compound  space group  system  functional  remark  result
2H-SnS2  P-3m1  +3.6% shear strain between [1-100] and [11-20]  HSE06+D3  -  electron effective mass 0.45 m_e
trigonal Zr3IrCo2  P-3m1, trigonal  keeping the Ti3IrCo2 lattice  r2SCAN  doubtful  magnetic moment 0.43 μB/atom
Ca2USb2O10  C2/m  -  SevenNet-0 (machine-learned potential)  without LO-TO splitting  highest zone-center phonon 913 cm-1
hcp cadmium metal  -  -  PET-OMAD-S (machine-learned potential)  without LO-TO splitting  highest zone-center phonon 102 cm-1
tetragonal HfTaZr2Ge2  P4mm, tetragonal  -  PET-OMAD-S (machine-learned potential)  -  volume 18.4 Å³/atom
rhombohedral Pt3Ag5  R-3m, rhombohedral  -  EAM (force field)  without LO-TO splitting  highest zone-center phonon 223 cm-1
cubic Mo3Cd  Pm-3n, cubic  -  r2SCAN+rVV10  -  volume 16.2 Å³/atom
Sr2GeO2S2  C2/m  -  PBEsol+D3  doubtful  hole mass (harmonic mean over directions) 1.122 m_e
tetragonal bismuth oxytelluride  I4/mmm, tetragonal  -  HSEsol  -  theoretical smallest direct gap 1.768 eV
TiPdAu  I4mm  -  SevenNet-l3i5 (machine-learned potential)  -  elastic constant C44 47.47 GPa; Poisson's ratio (Hill average) 0.393
Cd6MgZnS6Se2  Fmm2  +2.4% biaxial strain in the (010) plane  PBEsol  -  electron effective mass 0.12 m_e
orthorhombic Ni4HfSi3  Cmm2, orthorhombic  -  r2SCAN  -  formation energy -0.37 eV/atom
monoclinic S2I  C2/m, monoclinic  -  r2SCAN+D3(BJ)  -  volume 27.3 Å³/atom
monoclinic Ba2Ir2Al7Ga  P2/m, monoclinic  -  MACE-MPA-0 (machine-learned potential)  -  lowest optical phonon at the zone centre (negative if imaginary) 63.70 cm⁻¹
BaBi2Al2O7  R32  -  r2SCAN  -  volume 17.7 Å³/atom
EuCa6  R-3  -  PET-OMat-S (machine-learned potential)  -  lowest optical phonon at the zone centre (negative if imaginary) 32.62 cm⁻¹